Calculated properties

We ran DD-r²SCAN on interstitial N in HfZrO4 (space group Pc) (net spin 0 μB at charge -1 and 1 μB at charge -2) (remark: one charge is never the lowest (negative U); such values missed their lab check) and found that its Franck–Condon energy E_FC in final charge state -1, from the ground-state geometry of initial charge state -2 is 3.06 eV, its Huang–Rhys S of the final charge state -1 after a vertical transition at the geometry of charge state -2 is 48, its ħΩ (charge -1, -1/-2 configuration coordinate) is 62 meV and its ħΩ (charge -2, -1/-2 configuration coordinate) is 45 meV.
When a surface Hf atom (bonded to 6 O, and to F of the adsorbate; 1.8 Å below the adsorbate-free surface's top heavy atom; one of 2 alike) beside reacted XeF2 (split into Xe (with no bond to the surface) and 2 × F (on Hf)) on hydroxylated (-111) facet of m-HfO2 bearing 2.3 terminal and 2.3 bridging OH groups plus 2.3 adsorbed H2O per nm² (adsorbed at an areal density of 0.76/nm²) is calculated with HSE06 ΔSCF on r²SCAN+rVV10 geometries (remark: its lab check passed, but had no case like this; its calibration, in a metal, may not carry over; other products may be lower; less sure for a transition metal in a compound), the Hf 4f7/2 binding energy (referenced to the vacuum level of the adsorbate-free surface, calibrated to one measured line) is 21.02 eV.
When the reaction ScCp3* → Sc(cyclo[CCHCHCHCH])Cp2* + H* on Al/Sc-terminated Al3Sc(111) precovered with 2.5 (Cp) per nm² (2.03 nm² surface supercell) is calculated with optB88-vdW//rev-vdW-DF2 (remark: the same calculation in rev-vdW-DF2 missed its lab check on clean surfaces' barriers; the surface itself rearranges; any barrier to entering the layer is left out; only an estimate, as no saddle converged), the transition-state energy relative to the gas-phase reactant is -0.32 eV.
We ran r²SCAN+rVV10 on the reaction Si-Si + H2S → Si-SH + H-Si of one molecule with one Si-Si bond in hydrogenated amorphous silicon (a-Si:H) containing 10% hydrogen (H12Si108 supercell) (at one 2.39 Å bond selected for its low-energy transition state, attacked Si coordinated to 4 Si, leaving Si to 4 Si at 94°, 120° and 124° to that bond) (remark: this method missed its lab check on reaction energies; a learned potential made the glass; some cells of the glass have a lower form) and found that its Δ_rE relative to the infinitely separated molecule and glass, negative if exoergic is 0.01 eV.
We ran DFT-r2SCAN on an O atom (bonded to 2 In and 2 Ga; to 2 In and 1 Ga without the defect; 3.41 Å from the defect) at interstitial H (charge -1; as a hydroxyl; nearest metals In at 2.5 Å, In at 2.5 Å, In at 2.5 Å, Ga at 2.9 Å and Ga at 3.1 Å) in amorphous In-Ga oxide (In:Ga = 1:2) (remark: not checked against measurements; a learned potential made the glass; metals trap two of the electrons, and in HSE06 such forms are almost never as stable as charge +1; includes a lasting rearrangement of the glass; without the cell's charged background, about 0.2 eV higher per unit of positive charge; with the core hole its sign may differ) and found that its initial-state O 1s binding energy relative to the average for oxygen in the defect-free film is -0.12 eV and its O 1s BE shift (initial state only, same atom, defective minus pristine) is 0.61 eV.
When the surface reaction N2O_ads → N2_ads + O_ads on Ru(0001) with 2.9 × 10¹⁴ cm⁻² of preadsorbed CH2CHCH2 (1.02 nm² surface supercell) is calculated with r²SCAN+rVV10//rev-vdW-DF2 (remark: the same calculation in rev-vdW-DF2 missed its lab check on clean surfaces' barriers; the clean surface's value is doubtful), the change in transition-state energy from the clean surface, with both energies relative to the gas is -0.17 eV.
When Cl_i in a-In-Ga-Zn-O (In:Ga:Zn = 1:1:4) (average over sites) is calculated with HSE06 (relaxed in HSE06) + transition-state theory with r²SCAN prefactors (remark: a learned potential made the glass; not checked against measurements; a lower hop is often missed; one hop doesn't show how mobile it is), the log10 Γ for the lowest-barrier hop of Cl to another site, Γ in s⁻¹, q = -1, 100 °C is -8.7, the log10 Γ for the lowest-barrier hop of Cl to another site, Γ in s⁻¹, q = -1, 250 °C is -2.8 and the log10 Γ for the lowest-barrier hop of Cl to another site, Γ in s⁻¹, q = -1, 400 °C is 0.6.
We ran HSE06 ΔSCF on a Zr atom (bonded to 6 O at 2.02 to 2.24 Å; 2.1 Å from the defect's centre; 0.8 Å into the amorphous ZrO2 from the interface) at an O vacancy (charge +2; 1.9 Å into the amorphous ZrO2 from the interface) in a stack of non-crystalline ZrO2 layer over a non-crystalline Al2O3 underlayer (remark: atoms' shifts narrowly missed their lab check; one small model of the interface; includes a wider rearrangement of the stack; atoms move off their sites; the defect has rebonded away from its first site) and found that its ΔBE (Zr 3d, same atom, with defect minus without) is 0.63 eV.
We ran r²SCAN ΔSCF on a Ga atom (neighbours O at 1.83, 1.84 and 1.86 Å; H at 1.60 Å; nearest metal Zn at 2.89 Å; 1.6 Å from the defect) at an O vacancy holding one H (charge +1; as H on metal; the missing O was bonded to 1 Ga and 3 Zn; nearest metals Ga at 1.8 Å, Zn at 2.0 Å, Zn at 2.5 Å, Zn at 2.7 Å and Ga at 3.2 Å) in amorphous Ga-Zn-O with Ga:Zn = 1:5 (remark: not checked against measurements; a learned potential made the glass; without the cell's charged background, about 0.2 eV higher per unit of positive charge) and found that its Ga 2p core-level binding energy shift relative to the Ga average in the defect-free film is 0.44 eV.
We ran ωB97X-D3(BJ) on an intermediate of the gas-phase protolysis Pt(CH3)3Cp + HI → Pt(CH3)2CpI + CH4 (singlet PES, new H–C bond alongside the initial Pt–C bond, without any other reacting bonds) and found that its H-C internuclear distance for the bond formed in going from reactants to products is 1.15 angstrom and its MBO of the H–C bond that forms in the reaction is 0.72.
When Y at the Mo(110)/α-Al2O3(0001) coincidence interface with Al-terminated α-Al2O3 (solute coverage 1 atom per 0.77 nm², 11:4 coincidence cell, 7.1° rotation, Al2O3 strained 2.4% and -3.9%) is calculated with DFT-r2SCAN (remark: not checked against measurements; an idealized interface, with no sites tried inside the Al2O3; the cell's two interfaces act on each other across the thin layer), the energy change on moving the solute from a substitutional site in bulk Mo to the most stable segregation site is -3.72 eV.
When gaseous V(NH2)4 (name: tetraamidovanadium) is calculated with G0W0@ωB97X-D3(BJ)//ωB97X-D3(BJ) (remark: not checked against measurements), the vertical ionization energy from occupied level 1 (counted from the HOMO, degenerate levels as one) is 7.9 eV, the vertical ionization energy from occupied level 2 (counted from the HOMO, degenerate levels as one) is 9.0 eV, the vertical ionization energy from occupied level 3 (counted from the HOMO, degenerate levels as one) is 9.6 eV, the vertical ionization energy from occupied level 4 (counted from the HOMO, degenerate levels as one) is 10.2 eV, the vertical ionization energy from occupied level 5 (counted from the HOMO, degenerate levels as one) is 12.5 eV and the vertical ionization energy from occupied level 6 (counted from the HOMO, degenerate levels as one) is 12.8 eV.